Calculated properties

Formula, System, Method, Remark, Result
Cl substituting for Co at the Σ9 (221)[11̄0] symmetric tilt grain boundary in fluorite CoSi₂, "solute on the Co site 0.6 Å away from the interface plane, boundary area of 1.27 nm² per solute atom", r²SCAN, not checked against measurements, segregation energy from a substitutional site in bulk CoSi2 (negative if bound) 0.02 eV
Si-terminated CoSi₂(111)/Si-terminated 3C-SiC(111) coincidence interface with Ru on the Co site, "1 solute per 1.10 nm², 9:13 surface unit cell match, twist angle 13.9°, SiC strain 1.5% and 1.5%", GGA-PBEsol, "not checked against measurements; an idealized interface, with no sites tried inside the SiC", segregation energy from a substitutional site in bulk CoSi2 (negative if bound) (most stable site) -0.73 eV